Simulation summary

We ran r2SCAN-D4//ωB97X-D3(BJ) on the gas-phase ion-pair formation e⁻ + Y(OEt)3 → Y(OEt)2⁺ + OEt⁻ + e⁻ (remark: not checked against measurements) and found that its 0 K thermochemical threshold energy is 8.30 eV.
When the gas-phase ion-pair formation e⁻ + GaMePh → GaPh⁺ + CH3⁻ + e⁻ is calculated with CCSD(T)//ωB97X-D3(BJ) (remark: not checked against measurements), the 0 K thermochemical threshold energy is 9.07 eV.
When the gas-phase dissociative electron attachment e⁻ + CuH(vtms) → Cu(vtms) + H⁻ (vtms: vinyltrimethylsilane) is calculated with CCSD(T)//ωB97X-D3(BJ) (remark: not checked against measurements), the 0 K thermochemical threshold energy is 2.89 eV.
We ran r2SCAN-D4//ωB97X-D3(BJ) on the gas-phase dissociative ionization e⁻ + V(SiMe3)Cl3 → V(SiMe3)Cl2 + Cl⁺ + 2 e⁻ (remark: not checked against measurements) and found that its 0 K thermochemical threshold energy is 16.96 eV.